First-principles data

When MgCu6In (P-6m2) is calculated with r²SCAN, the E_f is -0.02 eV atom⁻¹.
When Sc2AgCu (Cmcm) is calculated with r²SCAN, the E_f is -0.27 eV atom⁻¹.
We ran MACE-MPA-0 (machine-learned potential) on Ta3B2S (P6_3/mmc) and found that its E_f is -0.78 eV atom⁻¹.
When CaNiC (P4_2/mmc) is calculated with r²SCAN, the E_f is -0.07 eV atom⁻¹.